Calculated properties

Compound & Space group & Theory & Result \\
\hline
triclinic PbBiAsS5 & P-1 & r2SCAN meta-GGA & hole mass (harmonic mean over directions) 1.077 m_e; shear modulus (Hill average) 15.41 GPa; Young's modulus (Hill average) 36.55 GPa; Poisson's ratio (Hill average) 0.186; longitudinal speed of sound in a polycrystal 2.774 km/s \\
C8H9BrN2O3 & P-1 & r2SCAN+D3(BJ) & formation energy -0.38 eV/atom \\
Li2TaBiO6 & R3 & SevenNet-0 (machine-learned potential) & shear modulus (Hill average) 61.17 GPa; Young's modulus (Hill average) 149.7 GPa; elastic constant C11 161.8 GPa; elastic constant C12 44.12 GPa; elastic constant C13 56.76 GPa; elastic constant C33 177.1 GPa \\
MnFe3Ni12 & P4/mmm & r2SCAN meta-GGA & density of states within about 0.4 eV of the Fermi level 0.547 states/eV per atom; spin polarisation near the Fermi level -46.93 %; largest spin moment on one atom 3.661 μB \\